[r2SCAN+rVV10] clean Co(0001), Si atom (bonded to 3 H and N, and to 3 Co of the surface; one of 2 alike) of intact adsorbed trisilylamine, adsorbate coverage of 1.19 per nm² (remark: at best metastable, as a reacted form is lower): smallest bond length d(Si–H) = 1.49 Å, maximum Si–H bond length = 1.71 Å, bonded Si–N distance = 1.79 Å, minimum Si–Co bond distance to the substrate = 2.29 Å, longest adsorbate–surface Si–Co bond = 2.64 Å, z − z(top heavy atom of the adsorbate-free surface) = 1.9 Å
[r2SCAN+rVV10 on rev-vdW-DF2 geometries] bare AlN(10-10), ordered monolayer of the thiol C2H6S (R-SH → RS* + H*, R = ethyl, H* on a surface anion), 4.32 molecules per nm², 2 per cell (remark: this kind of calculation missed its lab check; such changes were mostly too negative): surface-dipole contribution to the work function change on coating (vacuum-level step, no band bending) = -0.47 eV
[DD-PBE0 on r2SCAN geometries] an extra Ru atom in amorphous CaMgSi2O6, charge +2, mean over cells (remark: not checked against measurements; a learned potential made the glass; a lower path may be missing): migration barrier over 10 Å from the lowest-energy site = 2.67 eV
[r2SCAN+rVV10//rev-vdW-DF2] the reaction Mo((CH3)3CN)2(NH2)* → Mo((CH3)3CN)(NH2)* + (CH3)3CN* on Mo/N-terminated β-Mo2N(001) (remark: the same calculation in rev-vdW-DF2 missed its lab check; the program warned about an electronic state; only an estimate, as no saddle converged): barrier height from the adsorbed reactant to the transition state = 0.87 eV
[transition-state theory on r2SCAN+rVV10] silanol-terminated SiO2(101) in the α-cristobalite structure, αOH = 4.9 OH/nm² (single silanols only), reaction O-Fe(C5H5)* + H2O → O-Fe(OH)* + CpH (co-reactant's ligand exchange; following O-H* + FeCp2 → O-Fe(C5H5)* + CpH; the grafted Fe is bonded to one O and one OH of the surface), A = 1.63 nm² per surface cell (remark: this method missed its lab check on barriers; the products lie above the transition state): log k (base 10, s⁻¹) relative to an intermediate as the starting state, T = 400 °C = 7.4
[LAK with a full core hole on r2SCAN geometries] a-InGaZnO4 model prepared by cooling at 270 K/ps, O atom (neighbours Zn at 1.90 Å (which has 4 O), Zn at 1.95 Å (4 O), In at 2.09 Å (5 O), Zn at 2.09 Å (5 O); 3.29 Å from the defect) at an O vacancy (charge 0; the missing O was bonded to 1 In, 1 Ga and 1 Zn; nearest metals Ga at 1.6 Å, In at 2.4 Å, Zn at 2.5 Å, Zn at 2.8 Å and In at 3.0 Å) (remark: such values missed their lab check; a learned potential made the glass; it may ionize in a larger cell): O K-edge absorption onset shift relative to the same atom without the defect = -0.34 eV, O K-edge XANES centroid shift (same atom, with defect minus without) = 0.11 eV
[HSE06 (relaxed in HSE06)] oxygen vacancy in amorphous indium–silicon–zinc oxide (In:Si:Zn atomic ratio 3:1:2), site-averaged (remark: a learned potential made the glass; not checked against measurements; the RPA puts such levels lower in energy; leaves out sites that trap nothing, so probably too deep for the whole film; some of its traps are shallow in r2SCAN, and may ionise in a larger cell): (2+/0) transition level below the conduction band = -0.19 eV, E_CBM − ε(+2/0), with any energy-lowering hop made in each charge state = -0.22 eV, ε(+2/0) below the CBM, with both charge states at the same site = 0.04 eV
[r2SCAN with HSE06 band edges] GaAl3P4 in P-43m, Re on Al's site, an ordered alloy: highest stable defect charge state = 2 e, lowest stable charge state q = -1 e
[r²SCAN] interstitial Na in amorphous HfAl2O5, charge q = +1, average of all cells (remark: not checked against measurements; a learned potential made the glass; a lower path may be missing): migration barrier over 10 Å from the lowest-energy site = 2.29 eV
[r2SCAN on HSE06 geometries] cubic diamond (C), B–Si defect pair (BC–SiC), charge 0, spin 1/2, about C3v symmetry, nucleus: C with 4 C at 1.53 to 1.55 Å, 2.31 Å from the atom with the most spin, mean of 3 alike (remark: in a test radical the isotropic part was over 25% off the all-electron value): isotropic ¹³C hyperfine coupling constant = 26.5 MHz, dipolar part of the ¹³C hyperfine interaction, (A∥ − A_iso)/2 = 6.08 MHz
[transition-state theory on rev-vdW-DF2//r2SCAN+rVV10] hydrogen-covered germanium (001) 2×1 surface, reaction AsH3(g) + H* → AsH2* + H2(g) (exchange with a surface group; the two bonds swap partners) at a surface Sn atom next to Ge, A = 2.56 nm² per surface cell (remark: not checked against measurements): log rate (base 10, s⁻¹ per free site) with the gas at 1 Torr as the initial state, at 300 °C = -7.1, log rate (base 10, s⁻¹ per free site) with the gas at 1 Torr as the initial state, at 400 °C = -5.6, log rate (base 10, s⁻¹ per free site) with the gas at 1 Torr as the initial state, at 500 °C = -4.4
[DD-PBE0 on HSE06 geometries] corundum (Al2O3), C–Si defect pair (CO–SiAl), charge +2, spin 1/2, about C1 symmetry, nucleus: O with 4 Al at 1.83 to 1.99 Å, 2.51 Å from the atom with the most spin: isotropic ¹⁷O HFCC = -19.5 MHz, uniaxial hyperfine constant b of the oxygen-17 nucleus (A∥ = a + 2b) = -8.90 MHz, oxygen-17 quadrupole coupling constant (QCC) = 2.56 MHz, N↑ − N↓ in the atom's Voronoi cell = 0.051 electrons
[PBEsol ΔSCF on r2SCAN+rVV10 geometries] hydroxylated hexagonal La2O3(0001) surface at a coverage of 10.0 OH nm⁻², Hf atom (in C9H24HfN3; bonded to 3 N, and to 2 O of the surface) of the adsorbed product of the step O-H* + Hf(NEtMe)4 → O-Hf(NEtMe)3* + HNEtMe, adsorbate coverage of 0.83 per nm² (remark: its lab check passed, but had no case like this; one of several forms of this termination; the surface is metastable, as it has a lower form; its calibration, in a metal, may not carry over; the product may have lower forms; a little less sure, as it converged slowly; less sure for a transition metal in a compound): EB(Hf 4f7/2) (adsorbate-free surface E_vac = 0, calibrated to one experimental line) = 18.51 eV
[r2SCAN molecular dynamics] bare cubic TaN(100), recoil ejection of Ta from the surface, 9.477 eV primary knock-on atom Ta, 0.35 Å deeper than the outermost atom, 5 Ta–N bonds to the slab, directed along the normal toward vacuum, 0.77 nm² cell, 0 K, one simulation: ΔE_pot at 16.41 fs = 1.07 eV, ΔE_pot at 36.06 fs = 2.56 eV, ΔE_pot at 55.71 fs = 4.18 eV, ΔE_pot at 78.17 fs = 5.94 eV, ΔE_pot at 109.04 fs = 7.08 eV, ΔE_pot at 151.15 fs = 7.47 eV
[HSE] monoclinic HfO2 in P21/c, N on O's site next to N on O's site, in its lowest form at each charge (remark: not checked against measurements): V_rel (q = +3, EF = VBM) = 5.0 Å^3, relaxation volume ΔV_rel of the +3 charge state, Fermi energy at the conduction band edge = 5.2 Å^3
[rev-vdW-DF2] bare Si(001) slab with the (2×1) reconstruction, band of the rock of SiH3 bonded to Si (one mode per cell) at the reacting site after the step Si2H6(g) → Si2H5* + H* (at the two atoms of one dimer (bare Si and bare C)), in-plane cell area of 2.4 nm² (remark: the product may have lower forms): ω_harm = 460 cm-1
[binary-encounter-Bethe (BEB) theory on Hartree-Fock orbitals with an ωB97M-V threshold] gaseous MgCp(NHMe), name: (cyclopentadienyl)(methylamido)magnesium (remark: this method missed its lab check): peak electron-impact TICS = 19.0 Å²
[HSE] near-interface interstitial H atom in the pseudomorphic Al0.25Ga0.75As-on-GaAs(001) stack, depth 5.7 Å in GaAs from interface 1, 1 As + 1 Ga neighbours for q = +1, 1 Ga for q = -1 (remark: one site in one model; this method missed its lab check): isotropic hyperfine coupling constant A_iso of the 75As nucleus with the most spin density, charge state 0 = 305.1 MHz
[r2SCAN+rVV10] a free-standing (111) film of 6 cation layers cut from monoclinic (P21/c) ZrO2, bare, doped with 2 Gd for Zr and 1 O vacancy per 49 Å² cell, dopants in the outermost cation layer (remark: not checked against measurements): average ECN of Gd = 5.5, average Gd bond length = 2.313 Å, mean Bader charge qB of gadolinium = 2.14 e, Gd–Gd NN distance = 3.69 Å, minimum Gd–oxygen vacancy separation = 1.93 Å, average change in bond vectors far from the dopants = 0.01 Å
[rev-vdW-DF2] dissociation of adsorbed CH3CH2OH into CH3CHOH* and H* on Ru(0001) bearing 2.9 trimethylenemethane per nm², 1.02 nm² cell, tmm: trimethylenemethane: length of the breaking C-H bond in the transition state = 1.54 Å, absolute value of the transition-state imaginary frequency, frozen slab = 885 cm-1, q_Bader(ads) at the TS = -0.20 e, ZPE difference between transition state and initial state = -0.16 eV
[r2SCAN+rVV10 on r2SCAN geometries] interstitial Ni in amorphous LaAlO3, charge q = +2, average of all cells (remark: not checked against measurements; a learned potential made the glass; a lower path may be missing; an electronic state is unsure): migration barrier over 10 Å from the lowest-energy site = 2.76 eV
[RPBE] Nb in Im-3m, #229, Sn–vacancy defect pair (SnNb–VNb), in the energetically most favorable arrangement on its migration route (remark: a rival form or path lies close; the same calculation in PBEsol missed its lab check): relaxation volume = -4.6 Å^3
[PBEsol on r2SCAN geometries] AlSc in Pm-3m, #221, vacancy-mediated migration of Zr, replacing scandium, with a scandium-site vacancy as its partner (remark: the same calculation in r2SCAN missed its lab check; the whole cell distorts, so it may depend on the cell's size): Q at fixed vacancy concentration = 1.64 eV
[LC-ωPBE-D3(BJ)/SMD//B3LYP-D4] aqueous cleavage of the Zn-O bond of Zn(OH)(H2O)2-OZn(OH)(H2O)2 (a cluster model of an oxide of In, Ga, Zn or Sn, such as IGZO or ITO) by HF2⁻ with NH4⁺, with 3 extra waters treated explicitly, 1 mol L⁻¹ preassembled etchant, metal first coordinates the incoming group (remark: this method missed its lab check; the metal has fewer neighbors than in many solids, so may react far more easily than its film; the metal may hold too few waters; ωB97M-V's barriers on metals are below measured ones; forms with a further bridge, which can be much lower, were left out): Δ‡G at 25 °C (greatest increase from the reactants or any preceding local minimum, counting those off the path) = 68.9 kJ/mol, log10 of the per-bond transition state theory rate in s⁻¹ at 25 °C with 1 M preformed etchant complex = 0.7
[rev-vdW-DF2//r2SCAN+rVV10] initially bare CoSi2(111), ending in a Si-Co-Si trilayer, after adsorbing 24.6 O per nm², removal of one surface atom as Co(g), 1.10 nm² cell (remark: not checked against measurements; a rebuilt layer, which a real surface needn't reach; an upper bound; the slab may be too thin): ΔE_removal at the most favorable site found, with any ligands drawn from the surface = 5.48 eV
[RPBE//rev-vdW-DF2] SiH3CH3 adsorbed on Ni/Si-terminated NiSi(111) precovered with 2.6 Si per nm², 1.16 nm² cell (remark: the same calculation in rev-vdW-DF2 missed its lab check on clean surfaces): adsorption energy, with more negative values meaning stronger binding = 0.14 eV, coverage-induced change in adsorption energy from the clean surface (positive if weaker) = 0.00 eV
[rev-vdW-DF2] Rh(CH2CHCH2)(CO)2 adsorbed on Si-terminated MnP-type RhSi(011) (axes b < a < c) precovered with 7.6 CH3 per nm², in-plane cell area 1.58 nm² (remark: the layer rearranges into a higher form than its reference, and a lower one may exist; the search may have missed a lower arrangement of the layer): maximum C-O bond length within the adsorbate = 1.20 Å
[r²SCAN] GaSb in F-43m, #216, [110] compression with full transverse and shear relaxation (remark: on a coarse k-mesh that may miss the band edges): Eg at σ_max(r2SCAN) = 0.00 eV
[HSE] zinc-blende InP in F-43m, N on P's site next to O on P's site, charge 0, spin 1/2, about Cs symmetry, nucleus: P with 4 In at 2.55 to 2.63 Å, 2.63 Å from the atom with the most spin, mean of 2 alike: N↑ − N↓ in the atom's Voronoi cell = 0.071 electrons, site-projected net spin of s character (PAW sphere) = 0.009 electrons, l = 1 component of the spin population in the atom's PAW sphere = 0.032 electrons, d-projected spin magnetization within the atom's PAW sphere = 0.001 electrons
[HSE06 on r2SCAN+rVV10 geometries] Tm-doped polar orthorhombic HfO2 (Pca2₁) with Tm on 6.25% of cation sites and charge-compensating vacancies on 1.56% of O sites, zero external stress, single Hf30Tm2O63 SQS cell, lowest-lying free (unconstrained) switching path found, 32-f.u. cell (remark: 4f levels left out): theoretical VBM–CBM gap (at the transition state) = 4.90 eV
[r²SCAN] a-InGaZnO (In:Ga:Zn = 3:1:1), O atom (bonded to 3 In and 1 Ga; 3.02 Å from the defect) at interstitial H (charge -1; as a hydroxyl; nearest metals Ga at 2.5 Å, In at 2.6 Å, In at 2.6 Å, Ga at 2.6 Å and In at 3.1 Å) (remark: such values missed their lab check; a learned potential made the glass; metals trap two of the electrons, and in HSE06 such forms are almost never as stable as charge +1; the sign means little, as η is near 1): ¹⁷O quadrupolar coupling constant C_Q = -3.49 MHz, asymmetry ηQ of the quadrupole coupling tensor = 0.91
[r²SCAN] amorphous gallium-zinc oxide (1:1 Ga:Zn), O atom (bonded to 1 Ga and 2 Zn; 3.18 Å from the defect) at an O vacancy holding one H (charge -1; as H on metal; the missing O was bonded to 1 Ga and 2 Zn; nearest metals Ga at 1.7 Å, Zn at 2.0 Å, Zn at 2.3 Å, Zn at 2.8 Å and Ga at 3.6 Å) (remark: such values missed their lab check; a learned potential made the glass; it may ionize in a larger cell; metals trap two of the electrons): ¹⁷O quadrupolar coupling constant C_Q = 4.98 MHz, asymmetry ηQ of the quadrupole coupling tensor = 0.83